Calculated properties

Sr$_{2}$GeO$_{4}$ (strontium orthogermanate) [Fddd], (010) facet, thickness t = 13.0 Å by PBEsol -> ionization energy 5.32 eV
S1 Se1 Zr1 [Pnma], (010) facet, thickness t = 3.8 Å by TASK -> ionization energy 6.45 eV
BeP$_{2}$ (beryllium diphosphide) [P4$_{1}$2$_{1}$2], (001) facet, thickness t = 4.2 Å by r2SCAN -> ionization energy 5.57 eV
Mg1 Pb1 S1 Se1 [P$\bar{6}$m2], (11$\bar{2}$0) facet, thickness t = 4.0 Å by r2SCAN -> ionization energy 5.60 eV